With HSE06 hybrid DFT, we obtain for Mg on Al's site next to Si on Al's site in α-Al2O3 (R-3c) (charge +1, spin 1/2, about C1 symmetry, nucleus: Al with 6 O at 1.83 to 1.98 Å, 1.87 Å from the atom with the most spin) a ²⁷Al quadrupolar coupling constant of -2.31 MHz, an electric field gradient asymmetry parameter of 0.37, a site spin magnetisation (Voronoi-cell integration) of -0.009 electrons, a spin-up minus spin-down s occupation in the atom's PAW sphere of -0.003 electrons, a p-orbital spin population in the atom's PAW sphere of -0.005 electrons and an integrated d spin density inside the atomic PAW sphere of -0.002 electrons.
Calculations on Ca on Al's site in wurtzite AlN (P63mc) (charge 0, spin 1/2, about Cs symmetry, nucleus: Al with 4 N at 1.86 to 1.94 Å, 1.94 Å from the atom with the most spin) with r2SCAN on HSE06 geometries yield a ²⁷Al quadrupolar coupling constant of 8.43 MHz and a site spin magnetisation (Voronoi-cell integration) of -0.002 electrons.